Co2LaAsN (Cmcm, #63); r²SCAN; plasma frequency: 2.31 eV; root-mean-square Fermi velocity: 2.37 ×10⁵ m/s; bulk resistivity × electron mean free path: 23.5 ×10⁻¹⁶ Ω m²; min. plasma freq.: 1.78 eV; highest plasma frequency ωp in any direction: 3.09 eV; resistivity–mean free path product along the best axis: 14.2 ×10⁻¹⁶ Ω m²
Ti2PdAl3 (P63/mmc); r²SCAN; mean atoms-in-molecules (AIM) charge on Ti: 1.10 e; mean atoms-in-molecules (AIM) charge on Pd: -3.33 e; mean atoms-in-molecules (AIM) charge on Al: 0.38 e